Computed values

Calculations on (CO2)(SO2F2) in P-42_1m with r²SCAN+rVV10 yield a density of 2.21 g/cm³, an energy above competing phases of 11 meV/atom and a cohesive energy of 4.55 eV/atom. With r²SCAN+rVV10, we obtain for the (102) facet of Li5V4O12F in P2_1/c (remark: the crystal distorts in a learned potential) a semilocal electron affinity of 4.99 eV and a semilocal ionisation energy of 7.86 eV. Calculations on ilmenite-type zinc metagermanate in R-3 with HSE06 yield a calculated least direct gap of 4.68 eV and a calculated band gap with spin-orbit coupling of 4.49 eV. With r2SCAN, we obtain for MnRhTe in F-43m a formation energy of -0.45 eV/atom. Calculations on MgCdZn2S4 in I-4 with r²SCAN+rVV10 yield a bulk modulus of 71 GPa. With r2SCAN, we obtain for InAl2N3 in Cc a net magnetic moment of 0.00 μB/atom. Calculations on Co2RhPt in P2/m with r2SCAN yield a net magnetic moment of 1.35 μB/atom. Calculations on Bi12In19RhO48 in R-3 with r²SCANh yield a net magnetic moment of 0.00 μB/atom. With DD-r²SCANH with spin-orbit coupling, we obtain for YCu2ScS4 in P21/m an excess of the least direct gap over the band gap by DD-r2SCANH of 0.14 eV. Calculations on BaRu2Ge2 in I4/mmm with r²SCANh yield a calculated band gap of 0.00 eV. With r2SCAN, we obtain for the (10-11) surface of Ca2Ir5Ga2 in R-3m a surface energy of 1.76 J/m2. Calculations on Co6Ir2Ga7Al2 in P-3m1 with PBEsol yield a bulk modulus of 192 GPa. With r2SCAN, we obtain for Fe9Sn5 in P-6m2 a net magnetic moment of 1.60 μB/atom. With r2SCAN, we obtain for Li2MgMo6Se8 in P1 a net magnetic moment of 0.00 μB/atom. With r²SCAN+rVV10, we obtain for NaMgGeSe3 in C2/m a shear modulus of 22 GPa and a Young's modulus of 55 GPa. Calculations on Ni2IrPt in R-3m with r2SCAN yield a shear modulus of 124 GPa and a Young's modulus of 320 GPa. Calculations on ZnAl2P2S in Pca21 (carriers: holes) with HSE06 with spin-orbit coupling where it matters, averaged at 300 K yield a mean hole mass in HSE06 of 0.91 mₑ. Calculations on Hf4TlC2Bi3 in P-3m1 with r2SCAN yield a bulk modulus of 49 GPa. With r²SCAN+rVV10, we obtain for the (0001) facet of Pt4AlTe4Br3 in P-3m1 a surface energy of 0.06 J/m2. Calculations on the (111) facet of tenorite (cupric oxide) with r²SCAN+U+rVV10 yield an ionization energy of 5.35 eV. In experiments on CuO (monoclinic, C2/c), the ionisation energy is 5.42 eV. With r2SCAN, we obtain for Ti3Ta22Hg5 in P4 a net magnetic moment of 0.00 μB/atom. With r²SCAN+rVV10, we obtain for the (51-1) surface of CaMg2Mn2(CN2)5 in C2/m (against: CdTe) a semilocal ionisation energy of 4.42 eV and a semilocal electron affinity of 1.98 eV. Calculations on Na2CoTeO6 in R3 with r²SCAN+U yield a volume of 11.8 Å³/atom. Calculations on Y3O3ClF2 in P-3m1 with r²SCAN+rVV10 yield a shear modulus of 38 GPa and a Young's modulus of 96 GPa.